- Au7InGe2 (I4/mmm): r²SCAN unscreened free-carrier plasma energy ħω_p 6.97 eV, lowest unscreened intraband plasma energy over electric-field directions 6.61 eV, lowest plasmon energy 11.01 eV, plasmonic figure of merit −ε′/ε″ at 633 nm 1.3, solar absorptivity of the opaque material 24 %, visible light transmission (VLT) through a 10 nm film 31 %
- Tl2Cr2SnS6 (P-31m): HSE calculated band gap 1.3 eV
- Ti2Al4C5 (R-3m): r²SCAN d_NN(Al–C) 1.90 Å, d_NN(Ti–C) 2.23 Å
- LiCuO2 (C2/m): r2SCAN with spin–orbit coupling spin splitting ΔE_VB 0.00 meV, linear-in-k valence-band spin-splitting parameter 0.00 eV Å, spin-splitting energy ΔE (CB) 0.00 meV, SOC-induced spin-splitting parameter α (conduction band) 0.00 eV Å